Crystal & Space group & System & Functional & Remark & Mean outward displacement of first-shell atoms from the defect site [Å] & Largest displacement magnitude among host-lattice atoms [Å] \\
\hline
ordered Cd$_{0.8}$Zn$_{0.2}$S$_{0.2}$Se$_{0.8}$ & R3m, rhombohedral & V$_{\mathrm{Cd}}$ (q = 0) (site 4 of 4), supercell of 30 atoms & r²SCAN & - & -0.014 & 0.140 \\
HfNbTi$_{2}$O$_{8}$ (hafnium niobium titanium oxide) & Pmm2, orthorhombic & V$_{\mathrm{Ti}}$ (q = 0) (site 2 of 2), supercell of 24 atoms & r²SCAN & - & 0.285 & 0.819 \\
Ba-Pd-Zn-Ga compound Ba$_{2}$PdZn$_{3}$Ga$_{4}$ & P-4m2, tetragonal & Pd$_{\mathrm{Zn}}$ (q = 0) (4-fold site), supercell of 30 atoms & r²SCAN & - & -0.022 & 0.111 \\
La2Cu4Zn3Ga & P-4m2 & neutral Zn vacancy (4-fold site), 30-atom cell & r²SCAN & - & -0.028 & 0.167 \\
MoCo6Al & P-6m2 & neutral Co vacancy (site 2 of 2), 24-atom cell & GGA-PBEsol & - & -0.019 & 0.090 \\
Ge$_{9}$Si$_{5}$ & Cm, monoclinic & V$_{\mathrm{Ge}}$ (q = 0) (site 1 of 9), supercell of 42 atoms & r²SCAN & - & -0.232 & 0.278 \\
FeCu$_{4}$S$_{4}$ (iron copper sulfide) & I-42m, tetragonal & Cu$_{\mathrm{S}}$ (q = 0), supercell of 36 atoms & GGA-PBEsol & - & 0.146 & 0.391 \\
La-Ag-Sn compound LaAg$_{4}$Sn & F-43m, cubic & V$_{\mathrm{Sn}}$ (q = 0), supercell of 24 atoms & r²SCAN & - & -0.049 & 0.185 \\
Zr$_{2}$Co$_{3}$Si$_{5}$ (zirconium cobalt silicide) & C2/c, monoclinic & Si$_{\mathrm{Co}}$ (q = 0) (5-fold site), supercell of 40 atoms & r²SCAN & - & 0.152 & 0.219 \\
PdCu$_{4}$Sb (palladium copper antimonide) & F-43m, cubic & Sb$_{\mathrm{Pd}}$ (q = 0), supercell of 24 atoms & r²SCAN & - & 0.062 & 0.211 \\
TaMoCN & P3m1, trigonal & C$_{\mathrm{N}}$ (q = 0) (next to 6 Ta), supercell of 32 atoms & r²SCAN & - & -0.004 & 0.029 \\
ScMnCo$_{2}$C (scandium manganese cobalt carbide) & P2/m, monoclinic & V$_{\mathrm{Co}}$ (q = 0), supercell of 30 atoms & GGA-PBEsol & - & -0.153 & 0.203 \\
Ta-Au compound Ta$_{3}$Au$_{2}$ & I4/mmm, tetragonal & V$_{\mathrm{Ta}}$ (q = 0) (next to 2 Au and 12 Ta), supercell of 25 atoms & r²SCAN & - & -0.048 & 0.076 \\
Fe-Co-Pt compound Fe$_{2}$CoPt$_{9}$ & P4/mmm, tetragonal & V$_{\mathrm{Co}}$ (q = 0), supercell of 48 atoms & r²SCAN & not the ground state & -0.017 & 0.032 \\
Zr-Nb-Au compound Zr$_{2}$NbAu & P4/mmm, tetragonal & Au$_{\mathrm{Nb}}$ (q = 0), supercell of 32 atoms & r²SCAN & - & 0.011 & 0.060 \\
MnAuZn2 & I-4m2 & neutral Mn-on-Zn antisite (site 2 of 2), 32-atom cell & GGA-PBEsol & - & -0.005 & 0.025 \\
Ti2Ir6B & Fm-3m & neutral B vacancy, 36-atom cell & r²SCAN & - & -0.083 & 0.083 \\
Ba$_{2}$GaSnAs (barium gallium tin arsenide) & P-1, triclinic & V$_{\mathrm{Sn}}$ (q = 0), supercell of 30 atoms & r²SCAN & - & -0.026 & 0.445 \\
ScTiSnN (scandium titanium tin nitride) & P6$_{3}$mc, hexagonal & V$_{\mathrm{Ti}}$ (q = 0), supercell of 32 atoms & r²SCAN & - & 0.133 & 0.134 \\
LuCu$_{2}$O$_{4}$ (lutetium copper oxide) & I4$_{1}$/a, tetragonal & V$_{\mathrm{Lu}}$ (q = 0), supercell of 28 atoms & r²SCAN & - & 0.199 & 0.246 \\
GaAl$_{6}$P$_{6}$As & R3m, rhombohedral & As$_{\mathrm{P}}$ (q = 0) (site 6 of 6), supercell of 42 atoms & r²SCAN & - & 0.057 & 0.059 \\
La-Pt-Zn compound La$_{2}$Pt$_{5}$Zn$_{5}$ & Pmmm, orthorhombic & V$_{\mathrm{La}}$ (q = 0) (next to 6 Pt and 12 Zn), supercell of 24 atoms & r²SCAN & - & -0.013 & 0.042 \\
InCu3Ga4O8 & Pmm2 & neutral Ga vacancy (site 1 of 2), 32-atom cell & r²SCAN & - & 0.138 & 3.255 \\
Sc-Ru-Au compound Sc$_{3}$Ru$_{2}$Au & P4/mmm, tetragonal & V$_{\mathrm{Sc}}$ (q = 0) (13-fold site), supercell of 24 atoms & r²SCAN & - & -0.038 & 0.148 \\
Mg$_{2}$Sc$_{6}$N (magnesium scandium nitride) & Fm-3m, cubic & Mg$_{\mathrm{Sc}}$ (q = 0), supercell of 36 atoms & r²SCAN & - & -0.009 & 0.022 \\
CaTiIr$_{2}$Ge (calcium titanium iridium germanide) & I-4m2, tetragonal & V$_{\mathrm{Ir}}$ (q = 0), supercell of 25 atoms & r²SCAN & - & 0.017 & 0.164 \\
MgZrPd2 & P4/mmm & neutral Pd vacancy, 32-atom cell & r²SCAN & - & -0.018 & 0.127 \\
K$_{2}$SrZn$_{2}$S$_{4}$ (potassium strontium zinc sulfide) & C2/m, monoclinic & Sr$_{\mathrm{K}}$ (q = 0), supercell of 27 atoms & r²SCAN & - & 0.002 & 0.388 \\
Sc-Ir-Cu compound Sc$_{3}$Ir$_{2}$Cu & P4/mmm, tetragonal & Sc$_{\mathrm{Ir}}$ (q = 0), supercell of 24 atoms & r²SCAN & - & 0.099 & 0.220 \\
ordered W$_{0.75}$Mo$_{0.25}$Se$_{1.5}$Te$_{0.5}$ & Imm2, orthorhombic & Mo$_{\mathrm{Te}}$ (q = 0), supercell of 24 atoms & r²SCAN+rVV10 & - & -0.134 & 0.163 \\
NbW6Mo & P4/mmm & neutral Mo-on-Nb antisite, 32-atom cell & r²SCAN & - & -0.018 & 0.018 \\
Sc-Pd-Cu-Ga compound Sc$_{4}$PdCu$_{2}$Ga & R-3m, rhombohedral & Ga$_{\mathrm{Sc}}$ (q = 0) (8-fold site), supercell of 32 atoms & r²SCAN & - & -0.071 & 0.303 \\